Computed values

Formula; Space group; System; Theory; Remark; Strain normal to the (001) plane [%]
O4SnTi; I-4m2; (001) biaxial strain, ε = +4.5%; DFT-r2SCAN; -; -4.873
Nb3Te2; I4/mmm; -1% biaxial strain in the (001) plane; r²SCAN+D3(BJ); -; 0.686
Mg2PbSiSb4; I-4; -1.6% biaxial strain in the (001) plane; DFT-r2SCAN; -; 1.917
Co2NbSi2Ta; P-4m2; (001) biaxial strain, ε = -0.75%; DFT-r2SCAN; -; 0.540
CeScSi; I4/mmm; -3% biaxial strain in the (001) plane; DFT-PBEsol; -; 1.792
Cu4YZn2; I4/mmm; (001) biaxial strain, ε = +1.5%; DFT-r2SCAN; -; -0.866
Al2InN4Y; I-4; (001) biaxial strain, ε = +1.5%; DFT-r2SCAN; -; -2.647
CoFeGe2Sc; I-4m2; (001) biaxial strain, ε = -0.75%; DFT-r2SCAN; -; 0.608
As4CuZr2; P-4m2; (001) biaxial strain, ε = -1.5%; DFT-r2SCAN; -; 1.956
scheelite-type O4ScV; -; (001) biaxial strain, ε = +0.75%; DFT-r2SCAN; -; -0.694
As2Cr3O2Sr2; I-4m2; (001) biaxial strain, ε = -1%; DFT-r2SCAN; -; 1.273
In3Zr; I4/mmm; (001) biaxial strain, ε = +1.2%; DFT-r2SCAN; -; -0.727
chalcopyrite MgSiAs2; I-42d; +3% biaxial strain in the (001) plane; DFT-HSE06; -; -4.458
Ag2In; Cmcm; (001) biaxial strain, ε = -0.75%; DFT-r2SCAN; doubtful: the k-mesh, or the interpolation on it, may be too coarse; 0.763
AgAt4In; I-4; (001) biaxial strain, ε = +0.8%; DFT-r2SCAN; -; -0.889
CuLaS3Sn; P2_1/m; (001) biaxial strain, ε = +1%; DFT-PBEsol; -; -1.113
Ga2InP3; I-4m2; (001) biaxial strain, ε = -1.5%; DFT-r2SCAN; -; 1.351
AuV8; I4/mmm; (001) biaxial strain, ε = +2%; DFT-r2SCAN; -; -1.976
SiTiZn2; P4/mmm; (001) biaxial strain, ε = -1%; DFT-r2SCAN; -; 0.590
GeO4Sr2; I4/mmm; (001) biaxial strain, ε = +1.5%; DFT-r2SCAN; -; -0.975
MgHg4Se4Te; I-4m2; +1.2% biaxial strain in the (001) plane; DFT-r2SCAN; -; -1.863
CrF5Rb2; P4/mmm; (001) biaxial strain, ε = +3%; DFT-HSE06; -; -0.568
CuMnZn6; P4/mmm; (001) biaxial strain, ε = +2%; DFT-r2SCAN; -; -2.650
FeMgPt2; P4/mmm; (001) biaxial strain, ε = -0.5%; DFT-r2SCAN; -; 0.508
AgInMn2Te4; I-42m; (001) biaxial strain, ε = +1.5%; DFT-HSE06; -; -2.070
InN4ScY2; P4/mmm; (001) biaxial strain, ε = +3%; DFT-r2SCAN; -; -1.642
PbTi2SnO6; Amm2; +3.6% biaxial strain in the (001) plane; DFT-r2SCAN; -; -8.597
GeRu2SiY; I4mm; (001) biaxial strain, ε = +2%; DFT-r2SCAN; -; -1.621
BeZn4S5; I-4m2; -1.2% biaxial strain in the (001) plane; DFT-r2SCAN; -; 1.306
Mg2YSi2; P4/mmm; -0.8% biaxial strain in the (001) plane; DFT-r2SCAN; -; 0.243
Zr2SiAsTe2; P-4m2; +2.25% biaxial strain in the (001) plane; r²SCAN+D3(BJ); -; -2.656
KAuC2; P42/mmc; -1.2% biaxial strain in the (001) plane; DFT-r2SCAN; -; 0.860